[ωB97M-V/SMD//B3LYP-D4] the aqueous cleavage of the Si-N bond of Si(OH)3-NH2 (a cluster model of silicon nitride) by water (helped by NH4⁺), 3 further explicit waters, etchant at 1 mol/L, an alternative to the lowest path found, associative path (remark: this method missed its lab check; a structure keeps a stray imaginary mode; ωB97M-V's Si-N barriers are far below those from measured etch rates): Gibbs energy barrier at 25 °C (largest rise from the reactants or any minimum reached first) = 47.0 kJ/mol
[ωB97M-V//r2SCAN+rVV10] methylated amorphous SiO2 (a model of SiOCH), with 2.8 Si-CH3 and 1.4 OH per nm², reaction OH* + EtOH → OEt* + H2O (EtOH = ethanol), 1.45 nm² cell (remark: not checked against measurements; one patch of a glass that a learned potential made; the slab may have a lower form): reaction energy (from the separated reactants to the adsorbed products) = -0.53 eV, reaction energy (from the separated reactants to the separated products) = -0.22 eV, desorption energy of the gaseous product = 0.31 eV
[transition-state theory on RPBE//r2SCAN+rVV10] ruthenium (0001) surface with a quarter monolayer of oxygen adsorbed at hcp sites in a (2×2) pattern, reaction N2H4 → NHNH2* + H* (dissociative adsorption), 1.01 nm² cell (remark: r2SCAN+rVV10 missed its lab check on barriers): log10 of the rate constant of crossing the barrier in s⁻¹ (from the adsorbed state, 100 °C) = 6.2, log10 of the rate constant of crossing the barrier in s⁻¹ (from the adsorbed state, 200 °C) = 7.5, log10 of the rate constant of crossing the barrier in s⁻¹ (from the adsorbed state, 300 °C) = 8.3, log10 of the rate constant of crossing the barrier in s⁻¹ (from the adsorbed state, 400 °C) = 8.9
[rev-vdW-DF2//r2SCAN+rVV10] pristine tetragonal SrTiO3(001) with TiO2 termination, etch step COF2(g) → COF (on 1 O and 1 Ti) + F (on 1 Ti) (COF2 breaking its C-F bond), 1.21 nm² cell (remark: not checked against measurements): reaction energy (from the separated reactants to the product) = -2.67 eV
[transition-state theory on r2SCAN+rVV10] amorphous Si3N4 with 4.3 NH2 and 4.3 NH per nm², reaction [CH3O3S]* + Ru(EtCp)2 → EtCp* + [CH3O3S]Ru(EtCp) (Ru(EtCp)2 = bis(ethylcyclopentadienyl)ruthenium) at a full inhibitor layer of methanesulfonic acid (bound by MeSO3H + NH2* → CH3SO3* + NH3; 3.4 per nm²), 1.16 nm² cell, gas at 10 Pa (remark: not checked against measurements; from a constrained structure, not a true saddle; its edge-sharing tetrahedra may be unusually reactive; one patch of a glass that a learned potential made; the final products' energy is unknown; the slab has a lower form; with estimated vibrations): log10 of the net rate per site in s⁻¹, ignoring competing reactions (150 °C) = -62.6, log10 of the net rate per site in s⁻¹, ignoring competing reactions (250 °C) = -51.0, log10 of the net rate per site in s⁻¹, ignoring competing reactions (350 °C) = -43.0
[r²SCAN] hexagonal La2O3 (space group P-3m1), Rh_La center: distance from the Rh atom to its nearest neighbour, O (charge +5) = 1.94 Å, displacement of the Rh atom from the lattice site (charge +5) = 0.50 Å, distance from the Rh atom to its nearest neighbour, O (charge +3) = 1.96 Å, displacement of the Rh atom from the lattice site (charge +3) = 0.26 Å, distance from the Rh atom to its nearest neighbour, O (charge +2) = 2.01 Å, displacement of the Rh atom from the lattice site (charge +2) = 0.27 Å
[binary-encounter-Bethe (BEB) theory on Hartree-Fock orbitals with an ωB97M-V threshold] gaseous TaO, name: tantalum monoxide (remark: not checked against measurements; Hartree-Fock's electronic state may differ from DFT's): peak total electron-impact ionization cross section = 6.60 Å², electron energy at the peak of the ionization cross section = 64 eV
[LAK on r2SCAN geometries] amorphous InZnO_x (In/Zn = 1/5), O atom (neighbours Zn at 1.89 Å (which has 4 O), Zn at 1.92 Å (4 O), Zn at 1.96 Å (4 O), Zn at 2.04 Å (5 O); 3.36 Å from the defect) at an O vacancy (charge +2; the missing O was bonded to 4 Zn; nearest metals Zn at 1.7 Å, Zn at 2.1 Å, Zn at 2.9 Å, Zn at 2.9 Å and Zn at 3.0 Å) (remark: such values missed their lab check; a learned potential made the glass): quadrupole coupling C_Q of ¹⁷O = 1.45 MHz, field-gradient asymmetry η = 0.88
[B2GP-PLYP-D3(BJ)//ωB97X-D3(BJ)] gaseous SbF3, name: antimony trifluoride (remark: not checked against measurements): vertical ionization energy = 12.34 eV, adiabatic ionization energy = 11.98 eV, adiabatic electron affinity = 0.98 eV, anion vertical detachment energy = 2.83 eV
[CCSD(T)//PBE0-D3(BJ)] gas-phase reaction Co(acac)(CO)2 + H2 → CoH(CO)2 + Hacac, acac: acetylacetonato (remark: not checked against measurements; the saddle lies below the separated products; a ground state's spin is unsure; oxidative addition wasn't searched): activation enthalpy at 298 K (one step, from separated reactants) = 106.7 kJ/mol
[r2SCAN with half a core hole] amorphous oxide with a metal composition of In:Ga:Zn = 2:1:2, O atom (neighbours Zn at 1.89 Å (which has 4 O), Zn at 1.94 Å (4 O), In at 2.08 Å (5 O)), defect-free, quenched sample 1, 1 eV broadening, energy scale calibrated to ZnO's measured peak (remark: not checked against measurements; a learned potential made the glass): peak cross-section of the O K-edge absorption (1st of 2 peaks) = 0.93 Mb, peak cross-section of the O K-edge absorption (2nd of 2 peaks) = 1.18 Mb
[r2SCAN+SOC + Boltzmann transport with a constant mean free path] Pt5Ga3 (space group Cmmm), r2SCAN structure, axes c < a < b (remark: not checked against measurements; the lattice has imaginary phonons at 295 K in one or more functionals): transverse orbital magnetoresistance Δρ/ρ (averaged over three axes, with field times mean free path at 100 T nm) = 0.98 %, transverse orbital magnetoresistance Δρ/ρ (averaged over three axes, with field times mean free path at 1000 T nm) = 29 %, longitudinal orbital magnetoresistance Δρ/ρ (averaged over three axes, with field times mean free path at 100 T nm) = 0.61 %, longitudinal orbital magnetoresistance Δρ/ρ (averaged over three axes, with field times mean free path at 1000 T nm) = 19 %
[r2SCAN+rVV10//rev-vdW-DF2] the reaction Ir(Me-amd)* → Ir(CH3NC(CH2)NCH3)* + H* on Si-terminated IrSi(011) (axes b < a < c), Me-amd: N,N'-dimethylacetamidinate (remark: this method puts whole depositions too far uphill): reaction energy (each species adsorbed separately) = 0.14 eV
[HSE06] C dangling bond (backed by three Si, a C adatom over a second-layer C) near the interface of nitrided SiO2 on the polar faces of 4H-SiC, 0.4 Å into the amorphous SiO2 from interface 1, the Si face, (0001), of 4H-SiC against nitrided SiO2 (remark: one site in one model; this method missed its lab check): effective correlation energy U (charge 0) = 0.66 eV
[rev-vdW-DF2] conversion of adsorbed CCHCHCCHO and adsorbed oxygen into adsorbed CCHCHCCO and adsorbed OH on Rh(211): C-H distance in the transition state (breaking bond) = 1.47 Å, H-O distance in the transition state (forming bond) = 1.16 Å, magnitude of the transition state's imaginary frequency (rigid slab) = 1171 cm-1, net Bader charge on the adsorbate in the transition state = -1.37 e, zero-point correction to the forward barrier = -0.18 eV
[PBEsol ΔSCF on HSE06 geometries] Hf0.5Zr0.5O2/SiO2 gate stack on Si(001), Hf atom (bonded to 6 O at 1.97 to 2.38 Å; 3.5 Å into the amorphous Hf0.5Zr0.5O2 from the SiO2/Hf0.5Zr0.5O2 interface nearest the channel's lower face) in a stack (remark: atoms' shifts narrowly missed their lab check; one small model of the interface; a final state kept from drawing electrons into an empty level; the frozen core made Hf's shifts 21% too large in test molecules): core-level Hf 4f binding-energy shift (relative to the mean line inside the amorphous Hf0.5Zr0.5O2) = 0.16 eV, initial-state part of the Hf 4f shift (relative to the mean line inside the amorphous Hf0.5Zr0.5O2) = 0.16 eV, final-state (screening) part of the Hf 4f shift (relative to the mean line inside the amorphous Hf0.5Zr0.5O2) = 0.00 eV
[r²SCAN] monoclinic ZrO2 (space group P21/c), Si on Zr's site next to interstitial O, charge 0 (remark: such values missed their lab check, which had only other elements): initial-state Zr 3d binding-energy shift from the perfect crystal (one atom 3.2 Å from the defect's centre, the lower in value of 2 sorts there) = 0.04 eV, initial-state Zr 3d binding-energy shift from the perfect crystal (one atom 3.2 Å from the defect's centre, the higher in value of 2 sorts there) = 0.22 eV, initial-state Zr 3d binding-energy shift from the perfect crystal (one atom 3.6 Å from the defect's centre) = 0.13 eV, initial-state Zr 3d binding-energy shift from the perfect crystal (one atom 3.8 Å from the defect's centre, the lower in value of 2 sorts there) = -0.30 eV, initial-state Zr 3d binding-energy shift from the perfect crystal (one atom 3.8 Å from the defect's centre, the higher in value of 2 sorts there) = -0.02 eV
[r²SCAN] polar orthorhombic (Pca21) ZrO2 with Ce on 6.25% of the cation sites, stress-free, one quasi-random Zr30Ce2O64 cell: lattice constant a = 5.305 Å, lattice constant b = 5.098 Å, lattice constant c = 5.125 Å
[optB88-vdW//r2SCAN+rVV10] bare Mo(110) surface, Mo(CO)6 adsorbed on a full inhibitor layer of 1-octanethiol (bound by OctSH → C8H17S* + ½ H2; 5.9 per nm²), less one molecule per cell,, 1.54 nm² cell (remark: not checked against measurements; the reference layer relaxed to a lower form): molecular adsorption energy (negative if bound) = -0.48 eV
[ωB97M-V//ωB97X-D3(BJ)] gas-phase dissociation InMe2(vinyl)⁻ → InMe2⁻ + C2H3 (remark: not checked against measurements): dissociation energy at 0 K = 2.18 eV
[PBE0-D3(BJ)//ωB97X-D3(BJ)] gas-phase dissociative ionization e⁻ + Al(CH2tBu)Cl2 → AlCl2⁺ + CH2tBu + 2 e⁻ (remark: not checked against measurements): thermochemical threshold energy at 0 K = 11.23 eV
[r2SCAN+rVV10] isolated slab with 6 metal-atom layers built from bulk P42/nmc Hf0.5Zr0.5O2 in the (100) orientation, indexed on a 3.6 × 3.6 × 5.2 Å cell, Hf and Zr in alternate planes, bare (remark: not checked against measurements): energy of the crystal that it was cut from relative to the bulk monoclinic (P21/c) phase = 94.5 meV per cation
[scalar-relativistic CCSD(T)] two-atom system of uncharged H and Ni in free space, lowest electronic state found, head-on collision, by centre-of-mass energy (remark: not checked against measurements): distance of closest approach (at 1 eV) = 0.977 Å, distance of closest approach (at 3 eV) = 0.909 Å, distance of closest approach (at 10 eV) = 0.770 Å, distance of closest approach (at 30 eV) = 0.600 Å, distance of closest approach (at 100 eV) = 0.4191 Å, distance of closest approach (at 300 eV) = 0.2812 Å
[r2SCAN+rVV10] Ca-doped polar orthorhombic ZrO2 (Pca2₁) with Ca on 3.12% of cation sites and charge-compensating vacancies on 1.56% of O sites, (111) film at +1% biaxial strain, one quasi-random Zr31CaO63 cell, lowest unconstrained path found for polarization reversal in 32 formula units (remark: not checked against measurements): switching barrier = 21.5 meV per formula unit
[PBE0-D3(BJ)//ωB97X-D3(BJ)] gas-phase dissociation Ge(OH)(Me-amd) → Ge(Me-amd) + OH, Me-amd: N,N'-dimethylacetamidinato (remark: not checked against measurements): bond dissociation energy at 0 K = 3.98 eV
[optB88-vdW//rev-vdW-DF2] Co(iPr-dad)2 adsorbed on Co/Si-terminated CoSi(100), iPr-dad: 1,4-diisopropyl-1,4-diazabutadiene (remark: the same calculation in rev-vdW-DF2 missed its lab check on binding energies; an adsorbed state has a lower form, perhaps behind a barrier): harmonic free energy of adsorption at 10 Pa (200 °C) = -0.46 eV, harmonic free energy of adsorption at 10 Pa (300 °C) = -0.08 eV, harmonic free energy of adsorption at 10 Pa (400 °C) = 0.30 eV
[ωB97M-V/SMD//B3LYP-D4] third transition state in the aqueous cleavage of the Si-O bond of SiF3-OB(OH)3⁻ (a cluster model of borosilicate glass) by HF2⁻, 3 further explicit waters, etchant at 1 mol/L, associative path; at this point: H transfer (remark: continuum solvation is poor at so high a charge): Si-O Wiberg bond order (bond to the leaving group) = 0.42, intrinsic atomic orbital charge on the central Si = 1.98 e, intrinsic atomic orbital charge on the leaving O = -0.73 e
[r²SCAN] underdense amorphous InGaZnO4 of density 5.53 g/cm³, O atom (bonded to 1 In and 3 Zn; 2.81 Å from the defect) at interstitial H (charge -1; as a hydroxyl; nearest metals Zn at 2.3 Å, Zn at 2.4 Å, Ga at 3.0 Å, In at 3.0 Å and Zn at 3.0 Å) (remark: not checked against measurements; a learned potential made the glass; metals trap two of the electrons, and in HSE06 such forms are almost never as stable as charge +1; includes a lasting rearrangement of the glass; without the cell's charged background, about 0.2 eV higher per unit of positive charge; with the core hole its sign may differ): initial-state O 1s binding-energy shift (relative to its element's mean in the defect-free film) = -0.36 eV, initial-state O 1s binding-energy shift (relative to the same atom without the defect) = -0.77 eV
[r²SCAN] amorphous oxide with a metal composition of In:Ga:Zn = 2:2:1, O atom (bonded to 3 In and 1 Ga; 2.75 Å from the defect) at interstitial H (charge -1; as H on metal; nearest metals In at 1.9 Å, In at 2.0 Å, Ga at 2.6 Å, Ga at 3.1 Å and In at 3.1 Å) (remark: not checked against measurements; a learned potential made the glass; usually not the lowest form at this charge; without the cell's charged background, about 0.2 eV higher per unit of positive charge; with the core hole its sign may differ): initial-state O 1s binding-energy shift (relative to its element's mean in the defect-free film) = 0.26 eV, initial-state O 1s binding-energy shift (relative to the same atom without the defect) = 0.00 eV
[rev-vdW-DF2//r2SCAN+rVV10] bare wurtzite ZnO(10-10), ligand transfer O* + CCl4 → O-CCl3* + Cl*, which hands Cl to a top Zn atom (originally bonded to 3 O), 1.34 nm² cell (remark: not checked against measurements; other bonds change too): reaction energy (from the separated reactants to the product) = -3.00 eV
[PBE0-D3(BJ)//ωB97X-D3(BJ)] vapor-phase conversion of SiH2I2 and Al(CH3)3 into SiHI2CH3 and AlH(CH3)2 by exchange of ligands (remark: not checked against measurements): reaction enthalpy at 298 K = -13.0 kJ/mol
[HISS] O_i defect in amorphous In-Ga-Zn oxide, cation ratio In:Ga:Zn = 1:2:1, at a site where it rests at charge 0 as a peroxide ion, with O bonded to Ga at 1.89 Å, Zn at 2.09 Å, and O bonded to Zn at 2.03 Å, In at 2.16 Å, Fermi level at the conduction band minimum, against ½O2 (remark: a learned potential made the glass; not checked against measurements, and a related check on crystals missed; a single hole may be bound too weakly; one site in one model; a lower form of another sort isn't counted): formation energy (charge -1) = 0.24 eV